DFT results

K2S2Zn [Ibam, orthorhombic] was studied in r²SCAN+rVV10, where its D_calc equals 2.69 g/cc, its signed distance to the hull of all other phases (positive above) equals -46 meV/atom and its cohesive energy equals 3.21 eV atom⁻¹.